Calculated properties

## bare α-quartz SiO2(0001), closed by siloxane bridges, etch step (*O)4Si + HF(g) + HF(g) → (*O)3SiF + *OH + HF(g) (HF breaking the Si-O back bond, with a second HF as the proton's relay), 1.44 nm² cell
HSE06-D3(BJ)//r2SCAN+rVV10 results
remark: not checked against measurements; includes a rearrangement after desorption
energy required to desorb the volatile reaction product: -0.39 eV

## Si(001)-(2×1):Cl, reaction Ge2H6(g) + Cl* → GeH3* + GeH3Cl(g) (exchange with a surface group; the two bonds swap partners) at a surface Si atom, 2.36 nm² cell
ωB97M-V//r2SCAN+rVV10 results
remark: not checked against measurements; includes a rearrangement after desorption; other bonds change too; the product isn't quite the equation's
energy needed to release the adsorbed product into the gas phase: 0.04 eV